{"compound": "K2ZnCr4O14·2H2O", "space_group": "P-1, #2", "method": "DFT-r2SCAN", "average Bader volume per K atom [Å^3]": 20.3, "average Bader volume per Zn atom [Å^3]": 8.6, "average Bader volume per Cr atom [Å^3]": 7.3, "average Bader volume per O atom [Å^3]": 17.3, "average Bader volume per H atom [Å^3]": 1.8}
{"compound": "Ba3InP3", "space_group": "Cmce, #64", "method": "r2SCAN+rVV10", "average Bader volume per Ba atom [Å^3]": 29.6, "average Bader volume per In atom [Å^3]": 19.1, "average Bader volume per P atom [Å^3]": 38.9}
{"compound": "Ta3Ru4Zn", "space_group": "P4/mmm", "method": "DFT-r2SCAN", "average Bader volume per Ta atom [Å^3]": 13.0, "average Bader volume per Ru atom [Å^3]": 17.6, "average Bader volume per Zn atom [Å^3]": 11.3}
{"compound": "LaPdGa3", "space_group": "Cmcm, #63", "method": "DFT-r2SCAN", "average Bader volume per La atom [Å^3]": 22.4, "average Bader volume per Pd atom [Å^3]": 21.7, "average Bader volume per Ga atom [Å^3]": 18.2}